crystal & space group & method & energy of formation [eV/atom] \\
\hline
WMoO$_{2}$S$_{2}$ & Pmc2$_{1}$ & r²SCAN+rVV10 & -1.43 \\
Ag$_{2}$Au$_{2}$SiSe$_{4}$ & I222 & r²SCAN+rVV10 & -0.21 \\
Nb$_{3}$InN & Cmcm & DFT (r2SCAN) & -0.56 \\
ZnSc$_{2}$O$_{4}$ & Fd-3m & DFT (r2SCAN) & -3.18 \\
manganese aluminum boride MAB phase & - & DFT (PBEsol) & -0.51 \\
TiV$_{2}$O$_{7}$ & Pa-3 & r²SCAN+U & -2.61 \\
Ti$_{6}$Ta$_{2}$CN$_{7}$ & R-3m & DFT (r2SCAN) & -1.67 \\
Cs2KGaOS2 & P21/c & DFT (r2SCAN) & -1.51 \\
Sc$_{2}$Pd$_{4}$SnGe & P4/mmm & DFT (PBEsol) & -0.86 \\
HgCdAsBr & Pmc21 & r²SCAN+rVV10 & -0.41 \\
BiRh3S6 & P-31c & r²SCAN+rVV10 & -0.51 \\
Sc$_{3}$Bi$_{2}$Se & Fddd & DFT (r2SCAN) & -1.13 \\